DFT results

Q: What does PBEsol on HSE06 geometries give for a defect pair of Fe incorporated on the Ga sublattice and P incorporated on the N sublattice in gallium(III) nitride (GaN) (charge -1, spin 2, about Cs symmetry, nucleus: Ga with 4 N at 1.95 Å, 4.74 Å from the atom with the most spin)?
A: The e²qQ/h for ⁶⁹Ga is 0.64 MHz and the Voronoi spin population of the atom is 0.009 electrons.

Task: estimate the rev-vdW-DF2 result for an ordered monolayer of the sulfonic acid C10H5F17O3S (R-SO3H → RSO3* + ½ H2, R = 1H,1H,2H,2H-perfluorodecyl) on (111) face of bare silver (remark: this kind of calculation missed its lab check).
Answer: most stable coverage by energy per molecule (among 2.32, 2.78 and 3.47) 3.47 molecules/nm²

Q: What does r2SCAN give for the Ti→Cl substitution at the coincident-site-lattice interface of C54 TiSi<sub>2</sub>(001) and TiN(111) with N termination (area per solute 1.38 nm², commensurate at 7:19 surface cells, twist angle of 4.2°, in-plane strains of -3.1% and -3.6% in TiN, lattice axes labelled a < b < c) (remark: not checked against measurements; an idealized interface, with no sites tried inside the TiN; the solute relaxes over 1 Å off that site)?
A: The solute binding energy at the most stable site relative to a substitutional site in bulk TiSi<sub>2</sub>, negative if bound is -2.66 eV.

Q: What does HSE06 on r²SCAN+rVV10 geometries give for monoclinic P21/c Hf<sub>0.5</sub>Zr<sub>0.5</sub>O<sub>2</sub> (lattice-matched to the polar phase's (101) plane under -2% biaxial strain, own minimum-energy orientation, cation disorder from a single Hf<sub>16</sub>Zr<sub>16</sub>O<sub>64</sub> SQS) (remark: not checked against measurements; the monoclinic phase is strongly distorted)?
A: The energy above the polar Pca2_1 film is -8.2 meV per formula unit.

Task: estimate the rev-vdW-DF2//r²SCAN+rVV10 result for the reaction Al* + F* + Hdmae(g) → Al(dmae)* + HF(g) (dmae = 2-dimethylaminoethoxide) at a top Al atom (originally bonded to 5 F) on α-AlF<sub>3</sub>(01-12), five-coordinated site (1.92 nm^2 surface supercell) (remark: not checked against measurements).
Answer: energy change on ligand uptake -0.79 eV

Q: What does HISS give for an N vacancy near the interface of SiO2 on the polar faces of Al0.25Ga0.75N (1.3 Å into the Al0.25Ga0.75N from interface 1, the metal face, (0001), of Al0.25Ga0.75N against SiO2, at a site bonded to 1 Al + 3 Ga) (remark: one site in one model; shallow levels aren't counted; the defect moves or rebonds away from this site)?
A: The thermodynamically stable charge state for E<sub>F</sub> at the Al<sub>0.25</sub>Ga<sub>0.75</sub>N valence band maximum is 3 e.

Task: estimate the r²SCAN+rVV10 result for the etch step (*O)SiF3 + FNO(g) → *ONO + SiF4(g) (FNO breaking the last Si-O back bond; once the site has reacted with 2 HF) on α-cristobalite SiO2(101) with 4.9 single silanols per nm² (1.63 nm² cell).
Answer: dipole moment change Δμ<sub>z</sub> per cell (z pointing out of the surface, after minus before the step, any volatile product removed) 0.18 e Å

Q: What does r²SCAN ΔSCF on HSE06 geometries give for a Si atom (bonded to 3 O at 1.60 to 1.65 Å and 1 Si at 2.39 Å; 1.3 Å from the defect's centre; 6.2 Å into the amorphous HfSiO4 from the interface) at an O vacancy (charge 0; 5.7 Å into the amorphous HfSiO4 from the interface) in a stack of HfSiO<sub>4</sub>/Si(001) interface (remark: atoms' shifts narrowly missed their lab check; one small model of the interface; the frozen core made Si's shifts 12% too large in test molecules)?
A: The Si 2p CLS vs. the same atom with the defect absent is -0.59 eV.

Task: estimate the RPBE result for Si substituting for Al at the coincidence interface of Al-terminated θ-CuAl2(001) with Ti(0001) (area per solute 1.08 nm², surface cell ratio 3:15, relative rotation 15°, residual Ti strain 0.1% / -3.6%) (remark: the same calculation in r2SCAN missed its lab check; an idealized interface, with no sites tried inside the Ti; the partner has distorted; may depend strongly on the coverage; the interface was relaxed in a higher electronic state; the fracture surfaces are metastable; the conductor would break within itself first).
Answer: Rice-Wang strengthening energy per solute atom (positive = strengthening, negative = embrittling), solute remaining on the Ti surface 0.25 eV

Task: estimate the TASK result for a Si vacancy near the SiO<sub>2</sub>/relaxed Si<sub>0.25</sub>Ge<sub>0.75</sub>(001) interface (1.0 Å into the Si0.25Ge0.75 from interface 1, at a site bonded to 1 Ge + 1 O + 2 Si) (remark: one site in one model; includes a wider rearrangement of the stack; not converged with the cell's size; the same calculation in HSE06 missed its lab check).
Answer: thermodynamic charge transition level ε(-1/-2) referenced to the Si<sub>0.25</sub>Ge<sub>0.75</sub> valence band maximum 0.60 eV

Task: estimate the RPBE on r²SCAN geometries result for Rh dissolved in nickel disilicide (NiSi<sub>2</sub>) in No. 225 (element-rich limits at μ<sub>i</sub> = μ<sub>i</sub>(pure element) or where a vacancy formation energy reaches zero, other compounds neglected) (remark: not checked against measurements).
Answer: equilibrium activation energy for diffusion by the interstitial mechanism, relative to its most stable site (Ni-rich limit) 3.86 eV and equilibrium activation energy for diffusion by the interstitial mechanism, relative to its most stable site (Si-rich limit) 4.18 eV

Q: What does r2SCAN give for an O atom (bonded to 4 Zn; 2.91 Å from the defect) at an O vacancy holding one H (charge -1; as H on metal; the missing O was bonded to 2 In and 1 Zn; nearest metals Zn at 1.9 Å, In at 2.1 Å, In at 2.2 Å, Zn at 2.6 Å and Zn at 2.9 Å) in amorphous In-Zn-O with In:Zn = 1:3 (remark: not checked against measurements; a learned potential made the glass; it may ionize in a larger cell; metals trap two of the electrons, and in HSE06 such forms are almost never as stable as charge +1; without the cell's charged background, about 0.2 eV higher per unit of positive charge; with the core hole its sign may differ)?
A: The O 1s binding energy shift in the initial-state approximation, relative to the O mean in the pristine film is 0.43 eV and the initial-state ΔBE(O 1s) vs. the same atom without the defect is 0.01 eV.